First-principles data

| Formula | Space group | Case | Method | Remark | Result |
|---|---|---|---|---|---|
| Zr₃GeSi | No. 65 | - | r2SCAN meta-GGA | - | cell length a 10.11 Å; cell length b 10.14 Å; c-axis lattice parameter 3.729 Å; ρ_calc 6.509 g/cm^3; average nearest-neighbour interatomic distance 2.683 Å; mean nearest-neighbour (NN) distance of germanium for a coordination number of 9 2.809 Å |
| NbV₃O₈ | No. 12 | - | r2SCAN meta-GGA | - | volume 12.5 A^3/atom |
| La₅RuTe₄ | - | thin (001)-oriented layer, slab thickness of about 10 Å, surface indexed in the ordered cell | DFT (PBEsol) | - | cell length a 9.928 Å; average nearest-neighbour interatomic distance 2.943 Å; separation of the outermost nuclei along the surface normal 6.613 Å |
| PbCdSn2Te4 | C2/m | (010) surface, 6.6 Å film | PET-OMat-S (machine-learned potential) | - | specific surface energy 0.30 J/m2 |
| CrSeI | No. 11 | nanosheet, 2-layer stack | TM | doubtful | hole effective mass mh* harmonically averaged over directions 2.140 m_e |
| YScN₂ | No. 166 | neutral V_Y center, pure-element reservoirs, 28-atom supercell | PET-OMat-S (machine-learned potential) | - | E_form 8.01 eV |
| Ga₆Te₄SeS | - | nanosheet | HISS | doubtful | conduction band minimum below the vacuum level 3.44 eV |
| Mg3Pt7 | - | (100) film, about 14 Å thick ({110} on the underlying cubic axes) | DFT (PBEsol) | - | work function φ 4.21 eV |
| Ta₃Cr | No. 123 | (110) surface, t_film = 6.7 Å | MS0 | - | DOS near EF (about ±0.2 eV) 1.288 states/eV per atom |
| MgPt4Zn2Ge | P4/mmm | Ni substituting for Zn (next to 4 Ge and 8 Pt), 12.5% Ni | PBEsol+DMFT | - | largest paramagnetic-state d-shell local moment at long times 0.245 μB; maximum short-time (τ = 0) d-shell moment 0.985 μB |
| YCo₄Sn₆ | No. 121 | - | DFT (PBEsol) | - | volume 18.4 A^3/atom |
| PtAg | No. 59 | (010) surface, t_film = 4.7 Å | HSEsol+SOC | - | DOS near EF (about ±0.2 eV) 0.386 states/eV per atom |
| GeSbTe₃ | No. 148 | nanosheet, 1-layer-thick film | rVV10 | - | E_vac − E_VBM 5.14 eV |
| YRuZn₂ | No. 139 | neutral V_Ru center, pure-element reservoirs, 32-atom supercell | optPBE-vdW | doubtful: it includes the strain energy of another functional's geometry | E_form 1.06 eV |
| TiMo | No. 59 | - | DFT (PBEsol) | - | DOS near EF (about ±0.4 eV) 1.179 states/eV per atom |
| Ta₂WMo | No. 99 | (110) surface, t_film = 4.5 Å | DFT (PBEsol) | - | work function φ 4.64 eV |